Simulation summary

rhombohedral BaZrB₂O₆ (R3̄) | r2SCAN meta-GGA | E_form: -3.18 eV atom⁻¹
tetragonal NbON (I4₁md) | r2SCAN meta-GGA | E_form: -1.90 eV atom⁻¹
monoclinic WCaO₄ (P2/c) | HSE06 hybrid DFT | E_form: -2.64 eV atom⁻¹; vs experiment: WCaO4 (I41/a): formation enthalpy = -392.5 kcal/mol (298 K)
BiAlTe (Pnma) | r²SCAN+rVV10 | E_form: -0.29 eV atom⁻¹
hexagonal Bi₂Tl₃Cs (P6̄2m) | r²SCAN+rVV10 | E_form: -0.04 eV atom⁻¹
cubic ordered Hf₀.₂₅Ti₀.₇₅N (Pm3̄m) | r2SCAN meta-GGA | E_form: -1.90 eV atom⁻¹
tetragonal ZnFe₅V₄ (P4/mmm) | r2SCAN meta-GGA | E_form: -0.03 eV atom⁻¹
Sr3PbF8 (I4/mmm) | r²SCAN+rVV10 | E_form: -3.86 eV atom⁻¹
rhombohedral SnHgF₆ (R3̄) | r²SCAN+rVV10 | E_form: -2.33 eV atom⁻¹
Y2PbO (P4/nmm) | r2SCAN meta-GGA | E_form: -2.04 eV atom⁻¹
SrPt3Al2 (P6/mmm) | r2SCAN meta-GGA | E_form: -1.11 eV atom⁻¹
hexagonal GaNb₄C₂ (P6₃/mmc) | r2SCAN meta-GGA | E_form: -0.61 eV atom⁻¹
Nb3W(PO4)6 (R3) | r²SCAN+rVV10 | E_form: -2.53 eV atom⁻¹
monoclinic Sc₃Tl₂Te₆ (C2/m) | r2SCAN meta-GGA | E_form: -1.10 eV atom⁻¹
tetragonal Al₄Fe₃Mn (P4/mmm), spin-paired calculation | r2SCAN meta-GGA | E_form: -0.01 eV atom⁻¹
monoclinic Rh₅Ac₇ (C2/m) | r2SCAN meta-GGA | E_form: -0.66 eV atom⁻¹